Cu7Al6 [R-3m] was studied in EAM (force field), where its volume equals 14.5 Å³ per atom.

Within HSE12s, a (1 1 0) slab of ordered In0.5Ga0.5Bi [No. 12] (slab thickness = 4.3 Å) (remark: doubtful) is found to have a workfunction of 4.01 eV.

Within WC, a (11-20) slab of Cd2SnS2Se [No. 156] (slab thickness = 9.9 Å) (remark: doubtful: it includes the strain energy of another functional's geometry) is found to have a surface energy per unit area of 0.51 J/m^2.

Chlorine incorporated on the phosphorus sublattice in zinc-blende BP [No. 216] (1/27 substitution) was studied in HSE06, where its calculated maximum gap around the Fermi energy equals 0.937 eV. When undoped BP (F-43m) is measured, the band gap is 2.1 eV.

Within PBEsol, AgTl2CrCl6 [No. 12] (remark: doubtful) is found to have a hole effective mass (harmonic mean over directions) of 2.016 m0.

Within r2SCAN, a neutral germanium self-interstitial in FeNi2GeO6 [No. 146] (40-atom cell, chemical potentials of the pure elements) (remark: doubtful) is found to have a formation enthalpy of -1.88 eV.

Indium incorporated on the thallium sublattice in LiTl2TiCl6 [No. 148] (1/8 substitution) was studied in PBEsol, where its density of states within about 0.4 eV of the Fermi energy equals 0.398 states/eV per atom, its spin polarisation in the vicinity of the Fermi level equals 97.73 %, its total magnetization of the cell equals 4 μ_B and its maximum site-projected spin moment equals 0.831 μ_B.

V3Mo8 [No. 12] was studied in SevenNet-l3i5 (machine-learned potential), where its Hill-averaged shear modulus GH equals 43.84 GPa, its Young's modulus (Voigt–Reuss–Hill average) equals 124.3 GPa, its Poisson's ratio (Voigt–Reuss–Hill average) equals 0.418, its longitudinal wave velocity of the polycrystalline aggregate equals 5.845 km s⁻¹, its transverse elastic wave velocity in the polycrystal equals 2.191 km s⁻¹ and its elastic-constant Debye temperature TD equals 298.7 K.

Within r2SCAN, Nb2Pd9Zn [No. 123] (remark: doubtful: the average over energy may be far from the value at the Fermi level itself, and can even change the other way) is found to have a density of states within about 0.4 eV of the Fermi energy of 0.538 states/eV per atom.

Tin incorporated on the platinum sublattice (next to 2 Cu and 10 Pt) in Pt7Cu [No. 225] (1/28 substitution) was studied in r2SCAN, where its density of states within about 0.4 eV of the Fermi energy equals 1.008 states/eV per atom.

V2Pt3Zn [No. 123] was studied in PBEsol, where its lattice constant a equals 2.710 Å, its lattice parameter c equals 11.28 Å, its volumetric mass density equals 15.08 g cm⁻³, its mean nearest-neighbor separation equals 2.664 Å and its smallest interatomic separation equals 2.644 Å.

Within r²SCAN+SOC, TiTa4Mo5 [P4/mmm] is found to have a density of states within about 0.4 eV of the Fermi energy of 0.931 states/eV per atom.

A neutral Rh vacancy in Rh2ZnIn5 [P42/m] (32-atom cell, from the pure elements) was studied in r²SCAN+SOC (remark: doubtful: it includes the strain energy of another functional's geometry), where its formation enthalpy equals 1.82 eV.

Within LDA, Ca4Zn2Al [R-3m] is found to have a lowest zone-centre optic mode frequency (negative when imaginary) of 85.89 cm⁻¹.

Within r2SCAN, PdCuAsO [P4/nmm] is found to have a lattice constant a of 3.918 Å, a lattice parameter c of 8.604 Å, a volumetric mass density of 6.561 g cm⁻³, a mean nearest-neighbor separation of 2.226 Å and a smallest interatomic separation of 1.982 Å.

Within r2SCAN, Si4CGe3 [No. 156] is found to have a lattice constant a of 3.709 Å and a lattice parameter c of 12.39 Å.